First-principles data

Pb₂SnS₂Se [#139] / GGA-PBEsol / frequency of the lowest Γ-point optical mode (negative values denote imaginary frequencies) 33.24 cm-1